Calculated properties

TaSiO4 [C2/m]
functional: G₀W₀@r2SCAN
calculated G0W0 band gap to which the spectrum is shifted: 1.49 eV
calculated QP gap at the G0W0 level: 1.49 eV

orthorhombic Hf8O15 [Imm2]
functional: G₀W₀@r2SCAN
calculated G0W0 band gap to which the spectrum is shifted: 2.76 eV
calculated QP gap at the G0W0 level: 2.76 eV